Crystal; Case; Method; Remark; Reaction energy (to the separated products) [eV]; Reaction energy (to the adsorbed products, before desorption) [eV]; Desorption energy of the gaseous product [eV]
otherwise H-passivated Si(001)-2×1 surface; "reaction SiH3* + H* → SiH2* + H2(g) (elimination from an adsorbed fragment; the group's H leaves with the other site's H) at the two atoms of one dimer (Si-SiH3 and Si-H), slab model with a 2.36 nm² lateral cell"; ωB97M-V//r²SCAN+rVV10; "not checked against measurements; the path's product lies well above the lowest"; 3.05; 3.03; 0.03